{"formula": "beta-gallia", "sg": "C2/m, No. 12", "case": "Li atom occupying a Ga lattice site, charge -1, spin 1/2, on the Ga site with 4 O at a mean 1.84 Å, about Cs symmetry, nucleus: Ga with 6 O at 1.93 to 2.10 Å, 2.01 Å from the atom with the most spin, mean of 2 alike", "xc": "PBEsol on HSE06 geometries", "remark": "the isotropic part lacks core polarization", "isotropic ⁶⁹Ga hyperfine coupling a [MHz]": -67.7, "axial ⁶⁹Ga hyperfine coupling b (A∥ = a + 2b) [MHz]": -0.73}
{"formula": "wurtzite GaN", "sg": "P63mc", "case": "As on N's site next to Fe on Ga's site, charge 0, spin 5/2, about C3v symmetry, nucleus: Ga with 4 N at 1.94 to 1.96 Å, 3.22 Å from the atom with the most spin, mean of 6 alike", "xc": "HSE06", "quadrupole coupling eQVzz/h of ⁶⁹Ga [MHz]": 5.42, "field-gradient asymmetry η": 0.45, "net spin on the atom (in its Voronoi cell) [electrons]": 0.008, "net s spin on the atom (in its PAW sphere) [electrons]": 0.002, "net p spin on the atom (in its PAW sphere) [electrons]": 0.004, "net d spin on the atom (in its PAW sphere) [electrons]": 0.004}
{"formula": "argutite (germanium oxide)", "case": "As atom occupying a Ge lattice site neighboring an As atom occupying a Ge lattice site, in its lowest form at each charge", "xc": "HSE06", "remark": "the pair may not be bound; not checked against measurements", "relaxation volume (charge +2, Fermi level at the valence band top) [Å³]": -0.7, "relaxation volume (charge +2, Fermi level at the conduction band bottom) [Å³]": 16.2, "slope of the formation energy with tensile biaxial strain in the (001) plane (charge +2, Fermi level at the valence band top) [meV/%]": -18, "slope of the formation energy with tensile strain under uniaxial stress along [100] (charge +2, Fermi level at the valence band top) [meV/%]": -5}
{"formula": "BAs", "sg": "F-43m", "case": "interstitial Li at the As core of the 90° Shockley partial, Burgers vector 1/6⟨112⟩, line along ⟨110⟩, glide plane (111), core structure: glide set, with the double-period reconstruction, one defect per 13.5 Å of line", "xc": "dielectric-dependent r2SCAN hybrid on r2SCAN geometries", "remark": "the same calculation in r2SCAN missed its lab check in Si; includes the potential of a charged line, which depends on the cell; an electronic state is unsure", "binding energy to the dislocation (positive if they attract, Fermi level 46% of the way up the gap, charge -2 at the core and +1 in the bulk) [eV]": 1.32}
{"formula": "P segregated to the coincidence interface between Rh(111) and TiN(001)", "case": "one solute atom per 1.00 nm², matched at 16:11 surface cells, rotated by 4.3°, TiN strained by 2.4% and -0.8%", "xc": "RPBE", "remark": "the same calculation in r2SCAN missed its lab check; an idealized interface, with no sites tried inside the TiN", "Rice-Wang change in the work of separation per solute atom (negative if embrittling) (solute on the Rh fracture surface) [eV]": -0.79}
{"formula": "ordered Hf₀.₅Zr₀.₅O₂", "sg": "Pc, No. 7", "case": "O-site vacancy neighboring a Sc atom occupying a Hf lattice site, an ordered alloy, in its lowest form at each charge", "xc": "HSE06", "remark": "the supercell may bias an open shell's anisotropy; its two charges lie on unlike sites or axes; not checked against measurements", "transition level above the valence band top at a hydrostatic volume change of -1.5% (0/-1) [eV]": 4.258, "transition level above the valence band top at a hydrostatic volume change of +1.5% (0/-1) [eV]": 4.293, "transition level above the valence band top at -2% biaxial strain in the (001) plane (0/-1) [eV]": 4.333, "transition level above the valence band top at +2% biaxial strain in the (001) plane (0/-1) [eV]": 4.237, "transition level above the valence band top at -1% strain under uniaxial stress along [100] (0/-1) [eV]": 4.267, "transition level above the valence band top at +1% strain under uniaxial stress along [100] (0/-1) [eV]": 4.279}
{"formula": "hydroxylated anatase TiO₂(001) at a terminal OH coverage of 4.7 nm⁻²", "case": "C atom (bonded to 3 H and Al; one of 3 alike) of intact adsorbed AlMe3, coverage 0.78 per nm²", "xc": "HSE06 ΔSCF on r2SCAN+rVV10 geometries", "remark": "not checked against measurements; the real surface's full reconstruction is left out; at best metastable, as a reacted form is lower", "core-level C 1s binding-energy shift (relative to C bonded to 3 H and Al in gaseous AlMe3) [eV]": -1.39}
{"formula": "atomic I adsorbed on Si-terminated MnP-type RhSi(011) (axes b < a < c) precovered with 8.2 I per nm²", "case": "1.58 nm² cell", "xc": "optB88-vdW//rev-vdW-DF2", "remark": "the same calculation in rev-vdW-DF2 missed its lab check on clean surfaces; the layer rearranges into a higher form than its reference, and a lower one may exist", "adsorption energy (negative if bound) [eV]": -1.18, "change in adsorption energy from the clean surface (positive if weaker) [eV]": 1.36}